Crystal, Case, Theory, Remark, Harmonic frequency [cm-1], ν̃_harm with H replaced by ²H [cm-1]
low-cristobalite SiO2(101) (single-silanol coverage: 4.9 nm⁻²), "band of the O-H stretch of hydrogen-bonded OH bonded to Si (the higher in wavenumber of 2 such; one mode per cell) at the reacting site after the step O-SiMe3* + SiH(NMe2)3 → O-SiH(NMe2)2* + SiMe3(NMe2) (earlier: SiMe3(NMe2) binds at O-H and loses NMe2 as HNMe2), simulation cell of 1.6 nm²", r2SCAN+rVV10, such values missed their lab check in r2SCAN+rVV10; the product may have lower forms, 3551, 2588